First-principles data

| Crystal | Space group | Method | Bulk modulus [GPa] |
|---|---|---|---|
| rhombohedral Ti₄Os₃ | R3̄, No. 148 | r2SCAN | 235 |